{"formula": "Ga₅Al₂As₄Sb₃", "sg": "R3m", "case": "-1.5% equibiaxial strain in (101̄0), other strain components zero", "xc": "DFT (PBEsol)", "lowest Γ-point phonon frequency excluding acoustic modes (imaginary reported as negative) [cm^-1]": 29.08}
{"formula": "Sc₂Co₃Ga", "sg": "R3̄m", "xc": "HSE03", "lowest Γ-point phonon frequency excluding acoustic modes (imaginary reported as negative) [cm^-1]": 91.21}
{"formula": "Ni₄TeS₃", "sg": "Pm", "case": "uniaxial strain ε = -0.75% along [100]", "xc": "rVV10", "lowest Γ-point phonon frequency excluding acoustic modes (imaginary reported as negative) [cm^-1]": 69.21}
{"formula": "Nb₂ZnC", "sg": "P6₃/mmc", "case": "-1% biaxial strain parallel to (101̄0)", "xc": "PET-OMat-S (machine-learned potential)", "lowest Γ-point phonon frequency excluding acoustic modes (imaginary reported as negative) [cm^-1]": 59.40}
{"formula": "SrTe", "sg": "P6₃/mmc", "case": "at p = 1.5 GPa", "xc": "hybrid DFT (HSE06)", "lowest Γ-point phonon frequency excluding acoustic modes (imaginary reported as negative) [cm^-1]": 84.09}
{"formula": "Ir₄P₄Te₃S", "sg": "R3", "case": "-3% biaxial strain parallel to (0001)", "xc": "DFT (PBEsol)", "lowest Γ-point phonon frequency excluding acoustic modes (imaginary reported as negative) [cm^-1]": 114.8}
{"formula": "Sr₃Al₂O₆", "sg": "I4/mmm", "xc": "PET-MAD-S 1.6+D3(BJ) (machine-learned potential)", "lowest Γ-point phonon frequency excluding acoustic modes (imaginary reported as negative) [cm^-1]": 103.2, "mean κ_lat (T = 300 K) [W m-1 K-1]": 9.271, "lattice thermal conductivity κ⊥ (normal to c) at 300 K [W m-1 K-1]": 10.71, "c-axis lattice thermal conductivity at 300 K [W m-1 K-1]": 6.385, "mean κ_lat of the monoisotopic crystal at T = 300 K [W m-1 K-1]": 9.304}
{"formula": "SnCl₃", "sg": "C2/m", "xc": "r2SCAN+D3(BJ)", "lowest Γ-point phonon frequency excluding acoustic modes (imaginary reported as negative) [cm^-1]": 29.72}
{"formula": "Rb3AuSeS", "sg": "R3c", "xc": "DFT (PBEsol)", "lowest Γ-point phonon frequency excluding acoustic modes (imaginary reported as negative) [cm^-1]": 45.77, "relative permittivity εr (electronic contribution, averaged over directions)": 3.670, "directionally averaged long-wavelength refractive index": 1.916, "double refraction (ne − no)": 0.329}
{"formula": "MgCd₄S₂Se₃", "sg": "R3m", "xc": "Hartree-Fock", "lowest Γ-point phonon frequency excluding acoustic modes (imaginary reported as negative) [cm^-1]": 29.94}
{"formula": "AlGe₂Sb", "sg": "I4̄2d", "case": "lattice parameters set to GaGe₂Sb values", "xc": "DFT (r2SCAN)", "lowest Γ-point phonon frequency excluding acoustic modes (imaginary reported as negative) [cm^-1]": 65.88}
{"formula": "NaAgF₂", "sg": "P6₃/mmc", "xc": "DFT (r2SCAN)", "lowest Γ-point phonon frequency excluding acoustic modes (imaginary reported as negative) [cm^-1]": 50.73, "relative permittivity εr (electronic contribution, averaged over directions)": 2.682, "directionally averaged long-wavelength refractive index": 1.637, "double refraction (ne − no)": -0.077}